hybrid DFT (HSE06) predicts that Li$_4$Bi$_4$Se$_3$S (Cm) (remark: doubtful: it includes the strain energy of another functional's geometry) has an energy of mixing from LiBiS and LiBiSe in the P21/m structure of 0.644 meV/atom.